[ωB97M-V//r²SCAN+rVV10] fivefold site of GaF3(01-12), reaction Ga(HCOO)2* + F* → Ga vacancy + GaF(HCOO)2(g) at a top Ga atom (originally bonded to 5 F), 2.01 nm² cell (remark: not checked against measurements; a state may be metastable): E_des(etch product) = 5.52 eV
[RPBE on r²SCAN geometries] titanium disilicide (Fddd, #70), Ru diffusing interstitially, axes a < b < c (remark: not checked against measurements): diffusion barrier along [110] = 0.41 eV, barrier to long-range 3D migration = 0.48 eV, solution energy at the highest saddle point, relative to bulk Ru = 2.64 eV
[optB88-vdW//r²SCAN+rVV10] clean Pt(111), reaction Ru(dmbd)(CO)3 → C9H9O3Ru* + H* (by C-H scission; Ru(dmbd)(CO)3 = tricarbonyl(2,3-dimethylbutadiene)ruthenium), 1.07 nm² cell (remark: r2SCAN+rVV10 missed its lab check on barriers; its electronic state is in doubt): ΔETS (vs. separated reactants) = -1.77 eV
[LDA] polar orthorhombic (Pca21) Hf0.5Zr0.5O2 with Ca on 6.25% of the cation sites and W on 6.25% of the cation sites, stress-free, one quasi-random Hf14Zr14Ca2W2O64 cell, single domain, axis 1 the long one and 3 along the polarization as counted from fluorite (remark: not checked against measurements): piezoelectric stress coefficient e33 = -1.62 C/m², piezoelectric stress coefficient e31 = -1.40 C/m², piezoelectric stress coefficient e32 = -1.47 C/m², piezoelectric stress coefficient e15 = -0.16 C/m², piezoelectric stress coefficient e24 = 0.75 C/m²
[ωB97M-V//ωB97X-D3(BJ)] gas-phase dissociation SnCl2(NEt2) → SnCl2 + NEt2 (remark: not checked against measurements): bond dissociation energy at 0 K = 1.05 eV
[HSE06-D3(BJ)//r²SCAN+rVV10] amorphous HfO2 with 6.7 OH per nm², reaction O-H* + Hf(NMe2)4 → O-Hf(NMe2)3* + HNMe2 (Hf(NMe2)4 = tetrakis(dimethylamido)hafnium) at a full inhibitor layer of methoxytrimethylsilane (bound by SiMe3(OMe) + H* → SiC3H9* + CH4O; 2.5 per nm²), less one molecule per cell,, 1.19 nm² cell (remark: not checked against measurements; from a constrained structure, not a true saddle; one patch of a glass that a learned potential made): ΔETS (vs. separated reactants) = -1.22 eV, transition-state destabilization by the inhibitor (positive if raised), inhibited minus uninhibited surface at their respective best sites = 0.84 eV
[r²SCAN+rVV10] Ni substituting for Al at the coincidence interface of NiAl(110) with two sheets of graphene, one antisite atom per 1.04 nm², matched at 9:20 surface cells, rotated by 30°, graphene strained by 0.8% and -1.2% (remark: the same calculation in r2SCAN missed its lab check; an idealized interface, with no sites tried inside the graphene): Rice–Wang ΔW per antisite atom segregated to the NiAl fracture surface (negative if embrittling) = 0.00 eV, ΔW_sep per area (antisite on the NiAl fracture surface) = 0.00 J m-2
[a collision-limit estimate on ωB97M-V//PBE0-D3(BJ)] gas-phase reaction Ir(iPr-amd)(chd) → Ir(chd) + iPr-amd, chd: 1,3-cyclohexadiene, iPr-amd: N,N'-diisopropylacetamidinato (remark: not checked against measurements): log10 of an upper bound on the high-pressure rate constant in s⁻¹ at 200 °C = -33.8, log10 of an upper bound on the high-pressure rate constant in s⁻¹ at 300 °C = -24.2, log10 of an upper bound on the high-pressure rate constant in s⁻¹ at 400 °C = -17.4
[HSE06 on r²SCAN geometries] underdense amorphous InGaZnO4 of density 5.53 g/cm³, H atom (of a hydroxyl; nearest O at 0.967 and 2.45 Å; its O has Zn at 2.05 Å (which has 5 O), In at 2.22 Å (6 O), In at 2.25 Å (6 O)) at interstitial H (charge +1; as a hydroxyl; nearest metals Zn at 2.6 Å, In at 2.7 Å, In at 2.8 Å, Ga at 3.2 Å and Ga at 3.2 Å) (remark: such values missed their lab check, which had only other elements; a learned potential made the glass; includes a lasting rearrangement of the glass): ²H C_Q = 0.300 MHz, quadrupole asymmetry parameter η = 0.01
[CCSD(T)//ωB97X-D3(BJ)] unimolecular decomposition of MoO2I(g) to MoOI(g) and O(g) (remark: not checked against measurements; some of this molecule's thresholds have a large triples correction): bond dissociation energy at 0 K = 6.35 eV
[ωB97X-D3(BJ)] gaseous SnMe3(CF3)⁺, doublet, cation of: trimethyl(trifluoromethyl)tin: min. Sn-C distance (centre to ligand) = 2.101 Å, maximum Sn–C distance (central atom to ligand) = 2.725 Å, smallest angle between two Sn–C bonds at the same Sn atom = 93 degrees, ∠(C–Sn–C)_max = 120 degrees
[r²SCAN + transition-state theory with a kT/h prefactor] a regular Si-N bond near the interface of nitrided SiO2 on 4H-SiC(11-20), 0.8 Å into the 4H-SiC from interface 1, total charge 0, reaction: among the atoms of Si-N + H2O, a step that breaks Si-O and O-H and forms Si-O, Si-O and N-H (remark: one path at one site in one model; a more direct path may be much lower; not checked against measurements): log10 of the zero-point-energy-corrected forward reaction frequency in Hz (s⁻¹) at 125 °C = -9.0, log10 of the zero-point-energy-corrected forward reaction frequency in Hz (s⁻¹) at 400 °C = 0.2, log10(k_rev/s⁻¹) with zero-point energy correction at 125 °C = -1.7, log10(k_rev/s⁻¹) with zero-point energy correction at 400 °C = 4.5
[HSE06 on r²SCAN geometries] indium gallium oxide (amorphous, 3 In per 1 Ga), In atom (bonded to 5 O; 3.93 Å from the defect) at an O vacancy holding one H (charge -1; as H on metal; the missing O was bonded to 3 In and 1 Ga; nearest metals Ga at 1.3 Å, In at 1.7 Å, In at 2.6 Å, In at 2.6 Å and In at 3.7 Å) (remark: such values missed their lab check, which had only other elements; a learned potential made the glass; metals trap two of the electrons, and in HSE06 such forms are almost never as stable as charge +1): ¹¹⁵In nuclear quadrupole coupling constant (C_Q) = -160 MHz
[GGA-PBEsol] copper (Fm-3m, #225), [010]-oriented step edge on the (100) face, unreconstructed, one layer high, from the vicinal (401) surface with terraces 7.1 Å wide, for the Cu atom with 11 neighbours within 3.03 Å: displacement Δz from the ideal bulk site along the outward normal of the vicinal surface = 0.04 Å, average bond length change relative to bulk = -0.4 %, occupied d-band center relative to the Fermi level = -2.82 eV
[ωB97M-V//ωB97X-D3(BJ)] fragmentation of gaseous BCl2I⁺ to BCl2⁺ and a neutral I atom (remark: not checked against measurements): ΔE_diss(0 K) = 0.92 eV
[rev-vdW-DF2] C2H4 adsorbed on Si-terminated ZrSi2(021) (axes c < a < b) (remark: this method missed its lab check on binding energies): ΔG of adsorption at 200 °C and a pressure of 10 Pa, harmonic adsorbate model = -0.01 eV, ΔG of adsorption at 300 °C and a pressure of 10 Pa, harmonic adsorbate model = 0.25 eV, ΔG of adsorption at 400 °C and a pressure of 10 Pa, harmonic adsorbate model = 0.50 eV
[HSE] O interstitial defect in amorphous Ga2O3, mean over sites, Fermi level at the conduction band minimum, against ½O2 (remark: a learned potential made the glass; not checked against measurements, and a related check on crystals missed): E_f (q = 0) = 1.08 eV, E_f (q = -2) = -2.21 eV
[BEEF-vdW + harmonic transition-state theory on rescaled rev-vdW-DF2 geometries and vibrations] outward diffusion of C at the Pd(100) surface, 1.6 C atoms/nm², from its most stable site up to 2.15 Å deep to that on the surface: common logarithm of the first-order rate constant (s⁻¹) at 200 °C = 4.1, common logarithm of the first-order rate constant (s⁻¹) at 300 °C = 5.7, common logarithm of the first-order rate constant (s⁻¹) at 400 °C = 6.8
[ωB97M-V//r²SCAN+rVV10] Zr(NEtMe)4 adsorbed on fluorinated wurtzite ZnO(10-10), with 11.9 F per nm², coverage 0.50 per nm², intact (remark: not checked against measurements; the surface is metastable, as it has a lower form; a bond of the surface opens): adsorption energy, defined as E(adsorbate/surface) − E(surface) − E(free adsorbate) = -2.99 eV
[HISS] N on O's site in amorphous In-Ga oxide (In:Ga = 2:1), at an O site originally bonded to Ga at 1.87 Å, Ga at 1.92 Å, In at 2.24 Å, Fermi level at the conduction band minimum, against ½N2 and ½O2 (remark: a learned potential made the glass; not checked against measurements, and a related check on crystals missed; a single hole may be bound too weakly; one site in one model; may include the glass's own relaxation): E_f (q = 0) = 4.96 eV
[r²SCAN-D4/SMD//B3LYP-D4] the aqueous cleavage of the Si-C bond of SiF3-CH3 (a cluster model of a low-k organosilicate) by F⁻, 2 further explicit waters, etchant at 1 mol/L, an alternative to the lowest path found, associative path (remark: this method missed its lab check; rough, as a constrained structure stands in for a saddle): Gibbs free energy of activation ΔG‡ at 25 °C for the greatest climb from the reactants or any previously reached minimum = 115.4 kJ mol⁻¹
[PBEsol ΔSCF on r²SCAN+rVV10 geometries] amorphous SiO2 with 4.1 Si-CH3 groups/nm², N atom (in a molecule with no bond to the surface; bonded to 2 C and Zr; one of 4 alike) of intact adsorbed Zr(NEtMe)4, coverage 0.69 per nm² (remark: its lab check passed, but had no case like this; one small patch, and a learned potential made the glass): N 1s core-electron binding energy (CEBE) from the adsorbate-free substrate's vacuum level on a scale anchored to one measured line = 401.93 eV
[r²SCAN+rVV10] hexafluorobutadiene adsorbed on amorphous Si3N4 with 4.3 NH2 and 4.3 NH per nm², coverage 0.86 per nm², intact (remark: one small patch, and a learned potential made the glass; the surface is metastable, as it has a lower form; at best metastable, as a reacted form is lower in r2SCAN+rVV10): E_def(surface) = 0.02 eV, adsorbate contribution to the deformation energy = 0.01 eV, adsorbate-surface interaction energy E_int at the adsorbed geometry = -0.61 eV, non-local van der Waals contribution to the adsorption energy = -0.37 eV
[B2GP-PLYP-D3(BJ)//ωB97X-D3(BJ)] the gas-phase dissociative electron attachment e⁻ + InH3(NCMe) → InH3⁻ + MeCN, NCMe: acetonitrile (remark: not checked against measurements): thermodynamic threshold energy at 0 K = 0.09 eV